{"compound": "hexagonal lanthana", "space_group": "P3̄m1, trigonal", "system": "zirconium–hydrogen defect pair (Zr_La–Hᵢ), defect charge +2, O site with CN = 4, host d(O–La) = 2.37–2.45 Å", "method": "r2SCAN", "remark": "such values missed their lab check, which had only other elements", "initial-state La 3d binding-energy shift from the perfect crystal (one atom 2.8 Å from the defect's centre) [eV]": 0.38, "initial-state La 3d binding-energy shift from the perfect crystal (one atom 3.2 Å from the defect's centre, the lower in value of 2 sorts there) [eV]": 0.26, "initial-state La 3d binding-energy shift from the perfect crystal (one atom 3.2 Å from the defect's centre, the higher in value of 2 sorts there) [eV]": 0.52, "initial-state La 3d binding-energy shift from the perfect crystal (one atom 3.5 Å from the defect's centre) [eV]": 0.21, "initial-state La 3d binding-energy shift from the perfect crystal (one atom 3.8 Å from the defect's centre) [eV]": 0.22, "initial-state La 3d binding-energy shift from the perfect crystal (one atom 4.9 Å from the defect's centre) [eV]": 0.39}